Simulation summary

r²SCAN on HSE06 geometries gives C on Al's site next to a vacancy of Al in alpha-Al2O3 (space group R-3c) (charge +2, spin 2, about C1 symmetry, nucleus: Al with 6 O at 1.82 to 2.05 Å, 1.89 Å from the atom with the most spin) (remark: the ground state is unsure; the isotropic part lacks core polarization) an isotropic component of the aluminum-27 hyperfine interaction of -6.14 MHz and an axial part b of the aluminum-27 hyperfine interaction (A∥ = A_iso + 2b) of 0.21 MHz.
HSE06 gives nitrogen-site arsenic in wurtzite aluminum nitride (space group P63mc, no. 186) (charge +1, spin 1/2, about C3v symmetry, nucleus: Al with 3 N at 1.85 to 1.88 Å and 1 As at 2.27 Å, 2.27 Å from the atom with the most spin, mean of 3 alike) (remark: the isotropic part lacks core polarization) an isotropic component of the aluminum-27 hyperfine interaction of -11.0 MHz and an axial part b of the aluminum-27 hyperfine interaction (A∥ = A_iso + 2b) of 1.78 MHz.